Relaxed structures from a DFT study of CH2OH adsorbed on Ru(0001) precovered with 0.6 cymene per nm²

They can include metastable forms and reference structures, such as a clean host or a free molecule. Learned potentials proposed many of the starting structures, and made any amorphous part.

A slab (C11H17ORu100), relaxed in rev-vdW-DF2 with the first 50 atoms held:
129
Lattice="13.5531 0 0 -6.7765 11.7373 0 0 0 25" pbc="T T F"
Ru 0 1.565 6
Ru 2.711 1.565 6
Ru 5.421 1.565 6
Ru 8.132 1.565 6
Ru 10.842 1.565 6
Ru -1.355 3.912 6
Ru 1.355 3.912 6
Ru 4.066 3.912 6
Ru 6.777 3.912 6
Ru 9.487 3.912 6
Ru -2.711 6.26 6
Ru 0 6.26 6
Ru 2.711 6.26 6
Ru 5.421 6.26 6
Ru 8.132 6.26 6
Ru -4.066 8.607 6
Ru -1.355 8.607 6
Ru 1.355 8.607 6
Ru 4.066 8.607 6
Ru 6.776 8.607 6
Ru -5.421 10.955 6
Ru -2.711 10.955 6
Ru 0 10.955 6
Ru 2.711 10.955 6
Ru 5.421 10.955 6
Ru 1.355 0.782 8.138
Ru 4.066 0.782 8.138
Ru 6.777 0.782 8.138
Ru 9.487 0.782 8.138
Ru 12.198 0.782 8.138
Ru 0 3.13 8.138
Ru 2.711 3.13 8.138
Ru 5.421 3.13 8.138
Ru 8.132 3.13 8.138
Ru 10.843 3.13 8.138
Ru -1.355 5.477 8.138
Ru 1.355 5.477 8.138
Ru 4.066 5.477 8.138
Ru 6.777 5.477 8.138
Ru 9.487 5.477 8.138
Ru -2.711 7.825 8.138
Ru 0 7.825 8.138
Ru 2.711 7.825 8.138
Ru 5.421 7.825 8.138
Ru 8.132 7.825 8.138
Ru -4.066 10.172 8.138
Ru -1.355 10.172 8.138
Ru 1.355 10.172 8.138
Ru 4.066 10.172 8.138
Ru 6.777 10.172 8.138
Ru 5.417 6.262 10.248
Ru 0 1.566 10.278
Ru 2.707 1.563 10.279
Ru 5.415 1.561 10.296
Ru 8.144 1.564 10.27
Ru 10.848 1.563 10.257
Ru -1.355 3.913 10.275
Ru 1.352 3.916 10.267
Ru 4.071 3.914 10.28
Ru 6.773 3.913 10.276
Ru 9.488 3.91 10.26
Ru -2.711 6.26 10.277
Ru -0.003 6.255 10.27
Ru 2.707 6.256 10.277
Ru 8.128 6.267 10.274
Ru -4.068 8.608 10.286
Ru -1.36 8.608 10.278
Ru 1.348 8.604 10.287
Ru 4.067 8.609 10.282
Ru 6.777 8.602 10.276
Ru -5.423 10.956 10.277
Ru -2.716 10.958 10.271
Ru -0.003 10.96 10.277
Ru 2.713 10.962 10.262
Ru 5.416 10.959 10.265
Ru 1.348 0.781 12.343
Ru 4.044 0.786 12.342
Ru 12.194 0.778 12.34
Ru 0.002 3.129 12.341
Ru 2.68 3.104 12.331
Ru 5.407 3.102 12.348
Ru 8.168 3.146 12.31
Ru 10.855 3.138 12.329
Ru -1.361 5.472 12.345
Ru 1.312 5.451 12.33
Ru 9.527 5.465 12.328
Ru -2.709 7.821 12.341
Ru -0.025 7.825 12.337
Ru 1.341 10.143 12.314
Ru -4.072 10.172 12.344
Ru -1.364 10.159 12.339
Ru 4.075 10.212 12.328
Ru 6.779 10.207 12.332
Ru 6.786 0.789 12.365
Ru 9.462 0.767 12.419
Ru 4.033 5.454 12.367
Ru 6.818 5.455 12.412
Ru 2.667 7.845 12.36
Ru 8.173 7.85 12.355
Ru 5.42 7.862 12.366
H 2.304 8.042 14.211
C 8.823 0.828 14.446
C 5.518 4.78 14.412
C 6.712 6.912 14.417
O 7.34 0.765 14.532
C 4.247 5.473 14.531
C 5.457 7.636 14.524
C 6.777 5.476 14.555
C 4.212 6.909 14.611
H 5.512 3.711 14.688
H 7.62 7.476 14.695
H 0.303 11.58 14.74
H 9.097 1.781 14.921
H 3.415 4.897 14.937
H 5.513 8.641 14.94
H 2.464 11.735 15.032
H 7.978 3.76 15.083
H 8.879 5.3 15.054
H 1.608 5.878 15.146
C 2.95 7.615 15.081
C 7.911 4.837 15.311
H 3.768 9.639 15.307
C 1.952 6.701 15.794
C 3.226 8.882 15.896
H 1.059 7.279 16.071
H 2.27 9.329 16.208
H 7.754 4.946 16.4
H 2.393 6.275 16.709
H 3.811 8.65 16.8

A slab (C11H17ORu100), relaxed in rev-vdW-DF2 with the first 50 atoms held:
129
Lattice="13.5531 0 0 -6.7765 11.7373 0 0 0 25" pbc="T T F"
Ru 0 1.565 6
Ru 2.711 1.565 6
Ru 5.421 1.565 6
Ru 8.132 1.565 6
Ru 10.842 1.565 6
Ru -1.355 3.912 6
Ru 1.355 3.912 6
Ru 4.066 3.912 6
Ru 6.777 3.912 6
Ru 9.487 3.912 6
Ru -2.711 6.26 6
Ru 0 6.26 6
Ru 2.711 6.26 6
Ru 5.421 6.26 6
Ru 8.132 6.26 6
Ru -4.066 8.607 6
Ru -1.355 8.607 6
Ru 1.355 8.607 6
Ru 4.066 8.607 6
Ru 6.776 8.607 6
Ru -5.421 10.955 6
Ru -2.711 10.955 6
Ru 0 10.955 6
Ru 2.711 10.955 6
Ru 5.421 10.955 6
Ru 1.355 0.782 8.138
Ru 4.066 0.782 8.138
Ru 6.777 0.782 8.138
Ru 9.487 0.782 8.138
Ru 12.198 0.782 8.138
Ru 0 3.13 8.138
Ru 2.711 3.13 8.138
Ru 5.421 3.13 8.138
Ru 8.132 3.13 8.138
Ru 10.843 3.13 8.138
Ru -1.355 5.477 8.138
Ru 1.355 5.477 8.138
Ru 4.066 5.477 8.138
Ru 6.777 5.477 8.138
Ru 9.487 5.477 8.138
Ru -2.711 7.825 8.138
Ru 0 7.825 8.138
Ru 2.711 7.825 8.138
Ru 5.421 7.825 8.138
Ru 8.132 7.825 8.138
Ru -4.066 10.172 8.138
Ru -1.355 10.172 8.138
Ru 1.355 10.172 8.138
Ru 4.066 10.172 8.138
Ru 6.777 10.172 8.138
Ru 2.707 1.565 10.247
Ru 0.004 1.568 10.279
Ru 5.417 1.568 10.28
Ru 8.147 1.556 10.265
Ru 10.84 1.559 10.267
Ru -1.354 3.916 10.283
Ru 1.354 3.914 10.276
Ru 4.07 3.908 10.28
Ru 6.778 3.917 10.292
Ru 9.487 3.913 10.277
Ru -2.71 6.262 10.28
Ru 0.002 6.262 10.275
Ru 2.708 6.261 10.263
Ru 5.419 6.262 10.282
Ru 8.129 6.264 10.274
Ru -4.067 8.604 10.285
Ru -1.355 8.609 10.274
Ru 1.357 8.606 10.272
Ru 4.063 8.61 10.275
Ru 6.776 8.609 10.274
Ru -0.001 10.948 10.27
Ru -5.425 10.954 10.278
Ru -2.714 10.954 10.275
Ru 2.713 10.954 10.256
Ru 5.418 10.952 10.265
Ru 6.781 0.761 12.341
Ru 12.16 0.768 12.329
Ru 10.885 3.147 12.327
Ru 5.432 3.176 12.345
Ru -1.353 5.484 12.341
Ru 1.346 5.522 12.329
Ru 4.075 5.52 12.33
Ru 6.767 5.494 12.342
Ru 9.492 5.491 12.338
Ru -2.695 7.806 12.336
Ru 0 7.831 12.344
Ru 2.716 7.834 12.339
Ru 5.42 7.83 12.34
Ru 8.121 7.805 12.337
Ru -1.32 10.14 12.328
Ru 1.353 10.137 12.329
Ru 4.058 10.187 12.341
Ru 6.727 10.158 12.331
Ru 1.319 0.766 12.366
Ru 4.082 0.765 12.354
Ru 9.483 0.813 12.413
Ru 8.138 3.118 12.365
Ru -0.04 3.156 12.353
Ru 2.71 3.178 12.408
Ru -4.069 10.125 12.365
C 8.62 1.648 14.179
H -4.054 9.707 14.204
H 8.328 2.753 14.313
C 1.49 2.401 14.413
C 3.932 2.355 14.407
C 3.924 0.906 14.509
O 7.361 0.943 14.525
C 1.447 0.953 14.527
C 2.669 0.196 14.598
C 2.726 3.138 14.553
H 7.609 0.002 14.672
H 0.565 2.935 14.69
H 4.879 2.851 14.683
H 4.822 0.45 14.924
H 0.532 0.526 14.937
H 9.356 1.508 14.989
H 3.65 5.036 15.038
H 1.868 5.061 15.061
H 7.245 10.197 15.096
C -4.13 10.486 15.068
C 2.753 4.446 15.297
H -1.973 10.169 15.337
C -5.433 10.073 15.755
C -2.91 10.096 15.911
H 8.168 9.008 16.021
H -3.008 9.049 16.23
H 2.765 4.265 16.388
H -5.594 10.658 16.675
H -2.834 10.733 16.807

A slab (C11H17ORu100), relaxed in rev-vdW-DF2 with the first 50 atoms held:
129
Lattice="13.5531 0 0 -6.7765 11.7373 0 0 0 25" pbc="T T F"
Ru 0 1.565 6
Ru 2.711 1.565 6
Ru 5.421 1.565 6
Ru 8.132 1.565 6
Ru 10.842 1.565 6
Ru -1.355 3.912 6
Ru 1.355 3.912 6
Ru 4.066 3.912 6
Ru 6.777 3.912 6
Ru 9.487 3.912 6
Ru -2.711 6.26 6
Ru 0 6.26 6
Ru 2.711 6.26 6
Ru 5.421 6.26 6
Ru 8.132 6.26 6
Ru -4.066 8.607 6
Ru -1.355 8.607 6
Ru 1.355 8.607 6
Ru 4.066 8.607 6
Ru 6.776 8.607 6
Ru -5.421 10.955 6
Ru -2.711 10.955 6
Ru 0 10.955 6
Ru 2.711 10.955 6
Ru 5.421 10.955 6
Ru 1.355 0.782 8.138
Ru 4.066 0.782 8.138
Ru 6.777 0.782 8.138
Ru 9.487 0.782 8.138
Ru 12.198 0.782 8.138
Ru 0 3.13 8.138
Ru 2.711 3.13 8.138
Ru 5.421 3.13 8.138
Ru 8.132 3.13 8.138
Ru 10.843 3.13 8.138
Ru -1.355 5.477 8.138
Ru 1.355 5.477 8.138
Ru 4.066 5.477 8.138
Ru 6.777 5.477 8.138
Ru 9.487 5.477 8.138
Ru -2.711 7.825 8.138
Ru 0 7.825 8.138
Ru 2.711 7.825 8.138
Ru 5.421 7.825 8.138
Ru 8.132 7.825 8.138
Ru -4.066 10.172 8.138
Ru -1.355 10.172 8.138
Ru 1.355 10.172 8.138
Ru 4.066 10.172 8.138
Ru 6.777 10.172 8.138
Ru 1.352 3.916 10.25
Ru -0.003 1.563 10.279
Ru 2.708 1.567 10.273
Ru 5.419 1.563 10.267
Ru 8.132 1.564 10.271
Ru 10.841 1.559 10.267
Ru -1.35 3.911 10.281
Ru 4.063 3.918 10.273
Ru 6.778 3.91 10.278
Ru 9.485 3.906 10.276
Ru -2.709 6.261 10.276
Ru -0.002 6.258 10.275
Ru 2.708 6.253 10.278
Ru 5.419 6.258 10.28
Ru 8.128 6.256 10.277
Ru -4.053 8.601 10.265
Ru -1.358 8.609 10.258
Ru 1.355 8.608 10.271
Ru 4.059 8.603 10.286
Ru 6.77 8.605 10.285
Ru -5.423 10.95 10.29
Ru -2.706 10.957 10.278
Ru 0.004 10.957 10.27
Ru 2.707 10.957 10.271
Ru 5.421 10.953 10.277
Ru 4.112 0.775 12.325
Ru 6.77 0.777 12.342
Ru 9.488 0.779 12.339
Ru 12.154 0.761 12.33
Ru 5.462 3.115 12.327
Ru 8.131 3.127 12.343
Ru 10.816 3.12 12.331
Ru 9.492 5.425 12.327
Ru -1.396 5.498 12.342
Ru 6.765 5.46 12.337
Ru 5.404 7.824 12.341
Ru -0.029 7.867 12.332
Ru 2.716 7.864 12.338
Ru -4.056 10.188 12.349
Ru -1.329 10.2 12.328
Ru 1.358 10.179 12.336
Ru 4.069 10.172 12.343
Ru 6.727 10.175 12.329
Ru 1.348 0.745 12.352
Ru -0.024 3.118 12.376
Ru 2.736 3.116 12.352
Ru 1.336 5.533 12.437
Ru 4.112 5.493 12.359
Ru -2.744 7.817 12.409
Ru 8.142 7.821 12.365
C -3.91 8.137 14.172
H 8.533 7.843 14.297
H 1.659 0.433 14.375
C 2.643 4.694 14.364
C 2.566 3.246 14.493
C 0.087 3.428 14.542
C 0.207 4.877 14.469
O -3.927 9.574 14.529
C 1.268 2.621 14.58
H 3.624 5.143 14.615
C 1.483 5.541 14.581
H -0.157 7.807 14.555
H -0.692 5.444 14.749
H -2.99 9.837 14.673
H 2.406 7.466 14.773
H 3.421 2.723 14.934
H -0.837 3.015 14.955
H -3.444 7.558 14.989
C 1.177 1.201 15.057
H 0.142 0.884 15.235
C 1.673 6.848 15.347
C 0.396 7.661 15.513
H 0.624 8.666 15.894
H 1.768 1.073 15.982
H -0.306 7.173 16.209
H 3.269 6.078 16.65
C 2.29 6.571 16.729
H 1.626 5.922 17.324
H 2.43 7.513 17.279

A slab (C11H17ORu100), relaxed in rev-vdW-DF2 with the first 50 atoms held:
129
Lattice="13.5531 0 0 -6.7765 11.7373 0 0 0 25" pbc="T T F"
Ru 0 1.565 6
Ru 2.711 1.565 6
Ru 5.421 1.565 6
Ru 8.132 1.565 6
Ru 10.842 1.565 6
Ru -1.355 3.912 6
Ru 1.355 3.912 6
Ru 4.066 3.912 6
Ru 6.777 3.912 6
Ru 9.487 3.912 6
Ru -2.711 6.26 6
Ru 0 6.26 6
Ru 2.711 6.26 6
Ru 5.421 6.26 6
Ru 8.132 6.26 6
Ru -4.066 8.607 6
Ru -1.355 8.607 6
Ru 1.355 8.607 6
Ru 4.066 8.607 6
Ru 6.776 8.607 6
Ru -5.421 10.955 6
Ru -2.711 10.955 6
Ru 0 10.955 6
Ru 2.711 10.955 6
Ru 5.421 10.955 6
Ru 1.355 0.782 8.138
Ru 4.066 0.782 8.138
Ru 6.777 0.782 8.138
Ru 9.487 0.782 8.138
Ru 12.198 0.782 8.138
Ru 0 3.13 8.138
Ru 2.711 3.13 8.138
Ru 5.421 3.13 8.138
Ru 8.132 3.13 8.138
Ru 10.843 3.13 8.138
Ru -1.355 5.477 8.138
Ru 1.355 5.477 8.138
Ru 4.066 5.477 8.138
Ru 6.777 5.477 8.138
Ru 9.487 5.477 8.138
Ru -2.711 7.825 8.138
Ru 0 7.825 8.138
Ru 2.711 7.825 8.138
Ru 5.421 7.825 8.138
Ru 8.132 7.825 8.138
Ru -4.066 10.172 8.138
Ru -1.355 10.172 8.138
Ru 1.355 10.172 8.138
Ru 4.066 10.172 8.138
Ru 6.777 10.172 8.138
Ru -1.357 3.913 10.249
Ru -0.004 1.565 10.272
Ru 2.711 1.565 10.264
Ru 5.423 1.561 10.271
Ru 8.126 1.568 10.268
Ru 10.847 1.568 10.28
Ru 1.352 3.914 10.276
Ru 4.062 3.909 10.28
Ru 6.776 3.914 10.276
Ru 9.486 3.91 10.281
Ru -2.708 6.262 10.275
Ru 0.001 6.254 10.276
Ru 2.706 6.257 10.278
Ru 5.417 6.254 10.281
Ru 8.129 6.263 10.293
Ru -4.062 8.608 10.276
Ru -1.36 8.607 10.27
Ru 1.353 8.608 10.277
Ru 4.062 8.609 10.277
Ru 6.775 8.623 10.264
Ru -5.425 10.957 10.27
Ru -2.704 10.957 10.272
Ru -0.001 10.956 10.272
Ru 2.705 10.957 10.275
Ru 5.42 10.958 10.267
Ru 1.385 0.75 12.326
Ru 4.069 0.783 12.337
Ru 6.78 0.783 12.339
Ru 9.464 0.758 12.332
Ru 2.751 3.109 12.329
Ru 5.424 3.129 12.342
Ru 8.094 3.107 12.333
Ru 6.755 5.436 12.331
Ru 4.057 5.457 12.336
Ru 2.688 7.822 12.336
Ru 5.393 7.81 12.35
Ru -2.693 7.868 12.329
Ru 0.004 7.863 12.33
Ru -4.018 10.194 12.328
Ru -1.355 10.167 12.343
Ru 1.364 10.17 12.341
Ru 4.032 10.197 12.327
Ru 12.21 0.719 12.354
Ru 0.042 3.101 12.408
Ru 10.817 3.107 12.365
Ru -1.353 5.51 12.365
Ru 1.398 5.497 12.357
Ru 9.453 5.492 12.36
Ru 8.12 7.85 12.36
Ru 6.797 10.162 12.419
H 9.106 5.709 14.21
C 7.09 8.987 14.171
H 7.913 8.183 14.284
C -1.25 2.441 14.415
C -0.037 4.562 14.407
C 11.038 3.144 14.529
C -1.286 5.296 14.523
O 5.87 8.228 14.517
C 0.016 3.124 14.55
C -2.537 4.582 14.609
H 12.288 1.372 14.689
H 0.877 5.118 14.683
H 5.164 8.887 14.703
H 10.202 2.577 14.938
H -1.22 6.302 14.935
H 1.235 1.403 15.041
H 2.12 2.949 15.041
H 7.35 9.675 14.994
C 9.762 5.302 15.081
H 8.41 3.574 15.191
C 1.155 2.475 15.291
H -2.978 7.335 15.264
C 8.771 4.402 15.822
C -3.502 6.581 15.873
H 7.887 4.989 16.11
H 9.102 7.029 16.202
H 1.002 2.565 16.383
H 9.227 3.983 16.734
H -2.898 6.361 16.767
